Computed values

At the r2SCAN+rVV10 level, pyrite-type CdS2 shows a density of 4.66 g/cm³, an energy above competing phases of 20 meV/atom and a cohesive energy of 3.00 eV/atom. According to r2SCAN, PuNi2Ge2 (P4/nmm) has a density of 10.50 g/cm³, an energy above competing phases of -37 meV/atom, a cohesive energy of 4.66 eV/atom and a states at Fermi level of 0.80 per eV per atom. According to r2SCAN, Ga2GeSe (I-42d) has a density of 5.09 g/cm³, an energy above competing phases of -6 meV/atom and a cohesive energy of 3.37 eV/atom. At the r2SCAN level, LaZnAl (C2/m) shows a density of 5.55 g/cm³, an energy above competing phases of 2 meV/atom, a cohesive energy of 3.48 eV/atom and a states at Fermi level of 0.36 per eV per atom.